Simulation summary

Formula & Case & Theory & Remark & Result \\
\hline
a-SiO2 (4.1 OH/nm²) & reaction O-H* + MoCl5 → O-MoCl4* + HCl at a full inhibitor layer of phenylphosphonic acid (bound by PhPO3H2 + OH* → PC6H6O3* + H2O; 3.4 per nm²), 10 Pa gas pressure, 1.45 nm² cell & transition-state theory on r2SCAN+rVV10 & not checked against measurements; from a constrained structure, not a true saddle; one patch of a glass that a learned potential made; the slab has a lower form; with estimated vibrations & log10(A / s⁻¹) for the reaction from the adsorbed state at 400 °C 12.2; common logarithm of the forward reaction rate coefficient (per second, from the adsorbed state) at 400 °C -18.6 \\
Ru(0001) (clean surface) & reaction EtOH → OEt* + H* (by O-H scission; EtOH = ethanol), 10 Pa gas pressure, 1.01 nm² cell & transition-state theory on r2SCAN+rVV10 & this method missed its lab check on sticking probabilities; with estimated vibrations & log10(A / s⁻¹) for the reaction from the adsorbed state at 250 °C 12.8; common logarithm of the forward reaction rate coefficient (per second, from the adsorbed state) at 250 °C 7.5 \\
amorphous HfO2 with 6.7 OH per nm² & reaction O-H* + Hf(MeCp)2Me2 → O-Hf(MeCp)Me2* + MeCpH (Hf(MeCp)2Me2 = dimethylbis(methylcyclopentadienyl)hafnium) at a full inhibitor layer of aniline (bound by aniline + OH* → C6H6N* + H2O; 4.2 per nm²), less one molecule per cell,, 1.19 nm² cell, gas at 10 Pa & transition-state theory on r2SCAN+rVV10 & not checked against measurements; a surface atom is drawn up, over an unknown barrier; an unconfirmed saddle; one patch of a glass that a learned potential made; with estimated vibrations & log10(A / s⁻¹) for the reaction from the adsorbed state at 250 °C 11.9; common logarithm of the forward reaction rate coefficient (per second, from the adsorbed state) at 250 °C -17.2 \\
W(110) (clean surface) & reaction [S]* + TaCl5 → Cl* + [S]TaCl4* at a full inhibitor layer of butanethiol (bound by BuSH → C4H9* + S* + ½ H2; 2.7 per nm²), 10 Pa gas pressure, 1.48 nm² cell & transition-state theory on r2SCAN+rVV10 & not checked against measurements; an unconfirmed saddle; with estimated vibrations & log10(A / s⁻¹) for the reaction from the adsorbed state at 400 °C 12.1; common logarithm of the forward reaction rate coefficient (per second, from the adsorbed state) at 400 °C 3.4 \\
bare TiN(100) surface & reaction Mo(MeCp)(CO)2(NO) → Mo(MeCp)(CO)2(NO)* (between the inhibitors; Mo(MeCp)(CO)2(NO) = dicarbonyl(methylcyclopentadienyl)(nitrosyl)molybdenum) at a full inhibitor layer of bis(dimethylamino)dimethylsilane (bound by SiMe2(NMe2)2 → SiC4H12N* + C2H6N*; 1.1 per nm²), 10 Pa gas pressure, 1.78 nm² cell & transition-state theory on r2SCAN+rVV10 & not checked against measurements; from a constrained structure, not a true saddle; its electronic state is in doubt; the top may be a constrained point on the way into the layer; with estimated vibrations & log10(A / s⁻¹) for the reaction from the adsorbed state at 250 °C 13.5; common logarithm of the forward reaction rate coefficient (per second, from the adsorbed state) at 250 °C 3.1 \\
amorphous Si3N4 film surface with NH2 and NH site densities of 4.3 and 4.3 nm⁻², respectively & reaction [C5HF6O2]* + Ru(EtCp)2 → EtCp* + [C5HF6O2]Ru(EtCp) (Ru(EtCp)2 = bis(ethylcyclopentadienyl)ruthenium) at a full inhibitor layer of hexafluoroacetylacetone (enol) (bound by Hhfac + NH2* → C5HO2F6* + NH3; 1.7 per nm²), less one molecule per cell,, 10 Pa gas pressure, 1.16 nm² cell & transition-state theory on r2SCAN+rVV10 & not checked against measurements; from a constrained structure, not a true saddle; its edge-sharing tetrahedra may be unusually reactive; one patch of a glass that a learned potential made; the slab has a lower form; with estimated vibrations & log10(A / s⁻¹) for the reaction from the adsorbed state at 250 °C 12.9; common logarithm of the forward reaction rate coefficient (per second, from the adsorbed state) at 250 °C -42.9 \\
bare Cu(111) & reaction [C8H17S]* + HfCp(NMe2)3 → NMe2* + [C8H17S]Hf(C5H5)(NMe2)2 (HfCp(NMe2)3 = (cyclopentadienyl)tris(dimethylamido)hafnium) at a full inhibitor layer of 1-octanethiol (bound by OctSH → C8H17S* + ½ H2; 6.1 per nm²), less one molecule per cell,, 1.48 nm² cell, gas at 10 Pa & transition-state theory on r2SCAN+rVV10 & not checked against measurements; a lower path may exist; from a constrained structure, not a true saddle; with estimated vibrations & log10(A / s⁻¹) for the reaction from the adsorbed state at 250 °C 12.7; common logarithm of the forward reaction rate coefficient (per second, from the adsorbed state) at 250 °C -47.4 \\
bare Mo(110) & reaction [C5H4N]* + Ru(tmm)(CO)3 → [C5H4N]Ru(tmm)(CO)2* + CO (Ru(tmm)(CO)3 = tricarbonyl(trimethylenemethane)ruthenium) at a full inhibitor layer of pyridine (bound by pyridine → C5H4N* + ½ H2; 4.6 per nm²), 1.54 nm² cell, gas at 10 Pa & transition-state theory on r2SCAN+rVV10 & not checked against measurements; from a constrained structure, not a true saddle; with estimated vibrations & log10(A / s⁻¹) for the reaction from the adsorbed state at 250 °C 10.8; common logarithm of the forward reaction rate coefficient (per second, from the adsorbed state) at 250 °C -31.5 \\